Computed values

According to r²SCAN+rVV10, HgP2 (mercury phosphide) (space group P63/mmc, hexagonal) has an enthalpy of formation of 0.0 eV atom⁻¹.

According to DFT-r2SCAN, FeNb5O14 (iron niobium oxide) (space group P-1, triclinic) has a shear elastic modulus of 53 GPa and a Young's modulus E of 142 GPa.

At the DFT-HSE06 level, tetragonal germania shows an enthalpy of formation of -1.7 eV atom⁻¹. In the lab, it shows a formation enthalpy of -2.0045 eV/atom (crII, 298.15 K).

According to DFT-HSE06, Th2TiWN6 (thorium titanium tungsten nitride) (space group R3, rhombohedral) has a computed energy gap of 2.5 eV.